Simulation summary

Q: What does DFT (r2SCAN) give for a (101)-oriented OsZr5 surface (#12)?
A: The surface energy per unit area is 1.58 J/m².

Q: What does r²SCAN+rVV10 give for Ac5GeTe4 (I4/m)?
A: The compression modulus is 56 GPa.

Task: estimate the DFT (r2SCAN) result for the (001) surface of Ra5Nb2O10 (Cmc21).
Answer: surface energy per unit area 0.53 J/m²

Task: estimate the AMSET without the carriers' screening of phonons (r²SCAN's bands fitted to HSE06's, with spin-orbit coupling) result for AsSbTe3 (#12).
Answer: AMSET-predicted Seebeck coefficient α at 900 K for 10¹⁹ cm⁻³ electron doping -232 μV/K, Fröhlich scattering rate for electrons in the pristine material at 900 K 85.6 per ps, Fröhlich scattering fraction for electrons in the impurity-free crystal at 900 K 79 % and electron conductivity σ_n at 900 K (10¹⁹ electrons/cm³, AMSET) 156 S/cm

Task: estimate the DFT (r2SCAN) result for FeGe2LaRh (#119).
Answer: magnetic moment 0.00 μ_B/atom

Q: What does hybrid DFT (HSE06) give for Ge2HgMgP4 (#82)?
A: The calculated E_g^dir is 1.83 eV.

Task: estimate the the bands' velocities (r²SCAN, with PBEsol's spin-orbit correction) result for CHf3N2 (#71).
Answer: plasma energy ħω_p (r2SCAN) 7.15 eV

Q: What does DFT (r2SCAN) give for As2La3S (#71)?
A: The r2SCAN resistivity of a square wire of width 8 nm at 300 K, including any spin-orbit correction is 42.9 uOhm cm, the electron Drude lifetime τ_D at T = 300 K from r2SCAN, with spin–orbit correction if any is 16.7 fs, the electrical resistivity due to phonon scattering at 77 K in the Ziman approximation, using r2SCAN with any correction for spin-orbit interaction is 3.42 uOhm cm, the ω_p (r2SCAN + SOC correction, if any) is 3.66 eV, the temperature coefficient of the phonon-limited resistivity at 300 K (r2SCAN, with any spin-orbit correction) is 0.360 % per K and the maximum-to-minimum directional resistivity ratio from r2SCAN with any spin-orbit coupling correction is 1.05.

Q: What does linear response in r²SCAN give for Ag3O (#162)?
A: The total EPC strength is 0.14.

Q: What does r²SCANh give for Sr3W2O9 (C2/c)?
A: The formation energy is -2.90 eV atom⁻¹.

Task: estimate the G₀W₀@r²SCAN result for CoTa2 (#140).
Answer: hot-electron lifetime at 2 eV (G0W0) 5.9 fs, G0W0 electron inelastic scattering length at 2 eV 2.0 nm, G0W0 electron inelastic scattering length at 5 eV 0.5 nm, τ_h at 2 eV (G₀W₀) 4.2 fs and inelastic mean free path (IMFP) of 2 eV holes from G₀W₀ 1.0 nm

Q: What does DFT (r2SCAN) give for 2H-CuAlO2 (P63/mmc)?
A: The magnetic moment is 0.00 μ_B/atom.

Task: estimate the the Boltzmann equation for a metal (r²SCAN, scaled by Ziman's formula, with PBEsol's spin-orbit correction) result for Hf2N3Sc (#164).
Answer: electrical resistivity due to phonon scattering at 77 K in the Ziman approximation, using r2SCAN with any correction for spin-orbit interaction 1.57 uOhm cm

Task: estimate the DFT (r2SCAN) result for Ba2F2Se3Sn (#62).
Answer: volumetric mass density 5.35 g/cm^3, energy relative to the most stable decomposition products -50 meV per atom and cohesive energy of the solid 4.49 eV atom⁻¹

Task: estimate the an independent-particle absorption spectrum (r²SCAN+U+rVV10) result for Br6Li2Mo (#148).
Answer: theoretical maximum solar cell efficiency for a film 30 nm thick 3.4 %

Task: estimate the DFT (r2SCAN) result for Li8O6Ti (#185).
Answer: volume per atom 9.4 Å³/atom